hydroxylated (-111) face of monoclinic-phase HfO₂ bearing 2.3 terminal and 2.3 bridging OH groups per square nanometer, surface O atom (bonded to 2 Hf; 0.7 Å below the adsorbate-free surface's top heavy atom) beside the adsorbed product of the step O-H* + (O)2Hf(C5H5)(NMe2)* → (O)3Hf(C5H5)* + HNMe2 (earlier: HfCp(NMe2)3 binds at O-H and loses NMe2 as HNMe2, then the grafted group loses NMe2 as HNMe2 to another O-H), coverage 0.76 per nm² by HSE06 ΔSCF on r²SCAN+rVV10 geometries (remark: its lab check passed, but had no case like this; the product may have lower forms) → core-level O 1s binding energy (from the vacuum level of the adsorbate-free surface, calibrated to one measured line) 534.15 eV, core-level O 1s binding-energy shift (relative to the substrate's own line) -1.05 eV
bare α-Al₂O₃ (0001) substrate, surface O atom (bonded to 4 Al; level with the adsorbate-free surface's top heavy atom) beside reacted SiI4 (split into I3Si (on Al and O) and I (on Al)), coverage 0.73 per nm² by HSE06 ΔSCF on r²SCAN+rVV10 geometries (remark: its lab check passed, but had no case like this; other products may be lower) → core-level O 1s binding energy (from the vacuum level of the adsorbate-free surface, calibrated to one measured line) 536.28 eV, core-level O 1s binding-energy shift (relative to the substrate's own line) 1.04 eV
(0001) face of ruthenium with 25% of its hcp hollows filled by oxygen in a 2×2 superstructure, O atom (bonded to 3 Ru of the surface) of adsorbed atomic O, coverage 0.99 per nm² by r²SCAN ΔSCF on r²SCAN+rVV10 geometries (remark: a bond of the surface opens) → core-level O 1s binding energy (from the Fermi level, calibrated to one measured line) 530.05 eV
α-cristobalite SiO₂(101) with 4.9 Q³ silanols/nm², O atom (in Cl3H2HfO3Si; bonded to Si and Hf) of the adsorbed product of the step Hf-O-H* + SiCl4 → Hf-O-SiCl3* + HCl (earlier: HfCl4 binds at O-H and loses Cl as HCl, then H2O replaces the grafted group's Cl with OH, releasing HCl (three times)), coverage 0.61 per nm² by HSE06 ΔSCF on r²SCAN+rVV10 geometries (remark: its lab check passed, but had no case like this; the product may have lower forms) → core-level O 1s binding energy (from the vacuum level of the adsorbate-free surface, calibrated to one measured line) 537.32 eV, core-level O 1s binding-energy shift (relative to the substrate's own line) -0.64 eV
orthorhombic Hf0.5Zr0.5O2 between TiN(111) electrodes with 5.6 more O per nm², O atom (bonded to 3 Ti at 2.05 to 2.36 Å and 1 Hf at 2.08 Å; 2.1 Å from the defect's centre; 1.3 Å outside the electrode's outer plane that the polarization points towards) at interstitial H (2.5 Å into the orthorhombic Hf0.5Zr0.5O2 from the electrode's outer plane that the polarization points towards) in a stack by r²SCAN ΔSCF (remark: atoms' shifts narrowly missed their lab check; one small model of the interface; the oxide has a head-to-head domain wall; the oxide's binding energies are probably too high) → core-level O 1s binding energy (from the Fermi level, calibrated to one measured line) 531.44 eV
hydroxylated wurtzite ZnO(0001) with a bridging OH density of 5.6 × 10¹⁴ cm⁻², O atom (in C2H5O3Zn; bonded to H and O; accepting an H bond from O, donating an H bond to O) of the adsorbed product of the step O-ZnEt* + O3 → O-Zn(CH2CH2-OOOH)* (earlier: ZnEt2 binds at O-H and loses Et as C2H6), coverage 0.92 per nm² by r²SCAN ΔSCF on r²SCAN+rVV10 geometries (remark: its lab check passed, but had no case like this; the slab has an unscreened polarization field; the slab's own field lowers the top's lines by roughly 0.2 eV against the substrate's; the product may have lower forms; less sure, as electrons probably drifted into a level that the hole pulls down) → core-level O 1s binding energy (from the vacuum level of the adsorbate-free surface, calibrated to one measured line) 535.91 eV, core-level O 1s binding-energy shift (relative to the substrate's own line) 2.63 eV
amorphous InGaZnO₄ bearing 6.9 OH groups per square nanometer, surface O atom (bonded to 2 H and 2 Zn; donating an H bond to F, donating an H bond to O; 0.1 Å below the adsorbate-free surface's top heavy atom) beside intact adsorbed MoF6, coverage 0.86 per nm² by r²SCAN ΔSCF on r²SCAN+rVV10 geometries (remark: its lab check passed, but had no case like this; one small patch, and a learned potential made the glass; the surface is metastable, as it has a lower form; at best metastable, as a reacted form is lower; a bond of the surface opens) → core-level O 1s binding energy (from the vacuum level of the adsorbate-free surface, calibrated to one measured line) 538.46 eV, core-level O 1s binding-energy shift (relative to the substrate's own line) 3.92 eV, initial-state part of the O 1s shift (relative to the substrate's own line) 2.24 eV, final-state (screening) part of the O 1s shift (relative to the substrate's own line) 1.68 eV
(2×2)-O_fcc/Ir(111) at θ_O = 0.25, surface O atom (bonded to 2 Ir, and to Si of the adsorbate; 0.5 Å above the adsorbate-free surface's top heavy atom) beside reacted SiH4 (split into SiH2 (on Ir and O) and 2 × H (on Ir)), coverage 0.98 per nm² by PBEsol ΔSCF on r²SCAN+rVV10 geometries (remark: its lab check passed, but had no case like this; other products may be lower) → core-level O 1s binding energy (from the Fermi level, calibrated to one measured line) 530.11 eV
bare NiAl(110) surface, O atom (in C3NiO3; bonded to C; O-C 1.17 Å; one of 2 alike) of reacted Ni(CO)4 (split into C3NiO3 (on Al and Ni) and CO (on Ni)), coverage 1.08 per nm² by RPBE ΔSCF on r²SCAN+rVV10 geometries (remark: its lab check passed, but had no case like this; other products may be lower) → core-level O 1s binding energy (from the Fermi level, calibrated to one measured line) 531.36 eV
hydroxylated (-111) face of monoclinic-phase ZrO₂ bearing 4.5 bridging OH groups per square nanometer, surface O atom (bonded to H, O and Zr; donating an H bond to F; 0.2 Å above the adsorbate-free surface's top heavy atom) beside reacted F2 (split into 2 × F (on Zr)), coverage 0.75 per nm² by PBEsol ΔSCF on r²SCAN+rVV10 geometries (remark: its lab check passed, but had no case like this; other products may be lower; less sure, as electrons probably drifted into a level that the hole pulls down) → core-level O 1s binding energy (from the vacuum level of the adsorbate-free surface, calibrated to one measured line) 538.53 eV, core-level O 1s binding-energy shift (relative to the substrate's own line) 3.70 eV
bare Pnma-NiSi(010) (shortest cell edge along b), O atom (bonded to C, and to Si of the surface; accepting an H bond from O) of intact adsorbed hexafluoroacetylacetone (enol), coverage 0.89 per nm² by PBEsol ΔSCF on r²SCAN+rVV10 geometries (remark: its lab check passed, but had no case like this; the thin slab distorts; the surface is metastable, as it has a lower form) → core-level O 1s binding energy (from the Fermi level, calibrated to one measured line) 532.42 eV
Mo(110) slab with a p(2×1) array of O adatoms in threefold-coordinated hollows (½ monolayer), surface O atom (bonded to 3 Mo, and to Ta of the adsorbate; 0.3 Å above the adsorbate-free surface's top heavy atom) beside intact adsorbed TaCl5, coverage 0.89 per nm² by PBEsol ΔSCF on r²SCAN+rVV10 geometries (remark: its lab check passed, but had no case like this; at best metastable, as a reacted form is lower) → core-level O 1s binding energy (from the Fermi level, calibrated to one measured line) 531.53 eV
amorphous SiO2 between Mo(110) electrodes with 1.8 more O per nm², O atom (bonded to 1 Si at 1.64 Å and 2 Mo at 2.15 to 2.16 Å; 1.6 Å into the amorphous SiO2 from the electrode's outer plane) in a stack by LAK ΔSCF on r²SCAN geometries (remark: atoms' shifts narrowly missed their lab check; one small model of the interface; the stack has a lower, rebuilt form; the oxide's binding energies are probably too high) → core-level O 1s binding energy (from the Fermi level, calibrated to one measured line) 531.08 eV
TiN(111) covered by 2/3 ML O + 1/3 ML OH, both on the N sites that continue the bulk lattice, O atom (bonded to 3 Ti of the surface) of reacted OH (split into O (on Ti) and H2O (with OH from the slab, with no bond to the surface)), coverage 1.08 per nm² by RPBE ΔSCF on r²SCAN+rVV10 geometries (remark: its lab check passed, but had no case like this; an idealized termination; other products may be lower) → core-level O 1s binding energy (from the Fermi level, calibrated to one measured line) 529.97 eV
bare MgO(100) surface, surface O atom (bonded to 5 Mg, and to Si of the adsorbate; 0.1 Å above the adsorbate-free surface's top heavy atom) beside reacted trisilylamine (rearranged), coverage 0.71 per nm² by r²SCAN ΔSCF on r²SCAN+rVV10 geometries (remark: its lab check passed, but had no case like this; other products may be lower) → core-level O 1s binding energy (from the vacuum level of the adsorbate-free surface, calibrated to one measured line) 534.22 eV, core-level O 1s binding-energy shift (relative to the substrate's own line) 0.35 eV, initial-state part of the O 1s shift (relative to the substrate's own line) 0.56 eV, final-state (screening) part of the O 1s shift (relative to the substrate's own line) -0.21 eV
bare GaN(10-10) surface, O atom (in CH3O; bonded to C, and to Ga of the surface) of reacted MeOH (split into CH3O (on Ga) and H (on N)), coverage 1.01 per nm² by PBEsol ΔSCF on r²SCAN+rVV10 geometries (remark: its lab check passed, but had no case like this; other products may be lower) → core-level O 1s binding energy (from the vacuum level of the adsorbate-free surface, calibrated to one measured line) 535.53 eV